Simulation summary

According to LDA+SOC, TaReS4 in P-6m2 (on the lattice of TaReSe4) has a density of states within about 0.2 eV of the Fermi energy of 0.682 states/eV per atom. At the DFT-PBE level, rhombohedral ordered Ga0.5Al0.5Sb in R3m, no. 160 (under 0.5 GPa pressure) shows a lattice parameter along the a axis of 4.386 Å, a unit-cell parameter c of 21.46 Å, a calculated density of 4.742 g/cm^3, an average nearest-neighbor distance of 2.684 Å and an avg. NN distance at the Sb site (4 neighbors) of 2.685 Å. According to DFT-PBE, tetragonal Mg2PdAg in P4/mmm, no. 123 (+3.6% biaxial strain in (110), no Poisson relaxation) has a softest optical mode frequency at q = 0 (negative if unstable) of 75.42 cm-1. According to r²SCAN+rVV10, SnTi2CGe2 in P3m1 has a density of states within about 0.2 eV of the Fermi energy of 0.516 states/eV per atom. At the DFT-r2SCAN level, rhombohedral SnGeSeTe in R3m, no. 160 (remark: doubtful: it includes the strain energy of another functional's geometry) shows a formation enthalpy of -0.20 eV atom⁻¹. According to DFT-PBEsol, tetragonal PdPtNi6 in P4/mmm, no. 123 has a net spin moment of 0.61 μB per atom. According to PET-OMat-S (machine-learned potential), orthorhombic CoNiPAs in Pmm2, no. 25 (under 8 GPa pressure) has an atomic volume of 12.6 Å3/atom. At the r²SCAN+rVV10 level, In4GaAlP6 in Pm (+3% uniaxial strain along [100]) shows a calculated lowest direct band-gap energy E_dir of 1.021 eV. At the PBE+U level, orthorhombic Ba2Y2Ni4O11 in Cmmm, no. 65 shows an atomic volume of 12.2 Å3/atom. At the AM05+U level, tetragonal CaFeF4 in I4/mcm, no. 140 shows a net spin moment of 0.67 μB per atom. According to SevenNet-l3i5 (machine-learned potential), rhombohedral La2RuAlO6 in R-3, no. 148 has an atomic volume of 12.0 Å3/atom. At the DFT-r2SCAN level, a two-dimensional (2D) nanosheet of VReS4 (strained -1% along both in-plane axes) shows a harmonic mean of the directional hole effective masses of 2.435 m0, a strain energy Es of 3.321 meV/atom and an avg. in-plane σ2D (tension > 0) of -1.813 N/m. At the DFT (LDA) level, trigonal CrMoN2 in P-3m1, no. 164 shows a density of states within about 0.2 eV of the Fermi energy of 0.655 states/eV per atom and a mean Fermi velocity ⟨vF⟩ of 4.517 10⁵ m/s. At the DFT-PBEsol level, Cs2Pb2Cl3Br3 in P-4m2 shows a harmonic mean of the directional hole effective masses of 0.155 m0. At the PBE0@PBE level, tetragonal BaAl2HfO6 in I-42m, no. 121 shows a calculated band gap of 5.86 eV. According to DFT-PBE, rhombohedral MgSO in R3, no. 146 has a calculated lowest direct band-gap energy E_dir of 2.081 eV. According to DFT-PBEsol, Cs2HfCl3Br3 in R3m (at 3 GPa) has a lattice parameter along the a axis of 7.128 Å, a unit-cell parameter c of 17.34 Å, a calculated density of 5.159 g/cm^3, an average nearest-neighbor distance of 2.724 Å and an avg. NN distance at the Hf site (6 neighbors) of 2.503 Å. Measurements on unstrained CdTe (cubic, F-43m) find a density of 5.87 g/cm³ (300 K). At the DFT-PBEsol level, zinc-blende cadmium telluride in F-43m, no. 216 (biaxially strained by +0.5% in the (110) plane) shows a calculated density of 5.793 g/cm^3, an average nearest-neighbor distance of 2.815 Å, a shortest Cd–neighbor distance in the first coordination shell of 2.815 Å, a longest Cd–X distance (X = first-shell neighbor) of 2.818 Å and an out-of-plane strain ε⊥ for the (110) orientation of -0.468 %. According to MACE-MPA-0+D3(BJ) (machine-learned potential), hexagonal ordered AlSe0.5S0.5 in P-6m2, no. 187 (biaxially strained by +1.5% in the (0001) plane) has a strain energy Es of 3.748 meV/atom and an average in-plane stress (tensile positive) of 1.672 GPa. At the DFT-r2SCAN level, rhombohedral ordered ZnS0.5Se0.5 in R3m, no. 160 shows a calculated lowest direct band-gap energy E_dir of 2.096 eV. Experimentally, AlP (F-43m) has a zone-centre TO phonon of 54.6 meV, or 440 cm⁻¹ (300 K). At the DFT-PBE level, zinc-blende aluminum phosphide (remark: without LO-TO splitting) shows a highest phonon wavenumber at q = 0 (without LO–TO splitting) of 426 cm-1. At the DFT-PBEsol level, orthorhombic CdHgPBr in Pmm2, no. 25 (+0.5% uniaxial deformation along [010]) shows a softest optical mode frequency at q = 0 (negative if unstable) of 50.90 cm-1. According to DFT-PBE, tetragonal ordered Zr0.25Ti0.75O2 in P-4m2, no. 115 (under 4 GPa pressure) has an atomic volume of 12.1 Å3/atom. At the DFT-PBE level, tetragonal Ba2ScTaO6 in P4/mmm, no. 123 (remark: doubtful: it includes the strain energy of another functional's geometry) shows a formation enthalpy of -3.12 eV atom⁻¹.